formula & space group & system & functional & result \\
\hline
Tl2WCl6 & Fm-3m & (111) surface, 17.4 Å film & DFT-LDA & density of states within about 0.2 eV of the Fermi energy 1.202 states/eV per atom \\
CoCuNi(11-20) surface & P3m1 & film 4.9 angstroms in thickness & GGA-PBEsol & density of states within about 0.2 eV of the Fermi energy 1.143 states/eV per atom; spin polarization ratio near the Fermi energy -69.81 %; maximum spin magnetic moment on a single atom 1.865 μB \\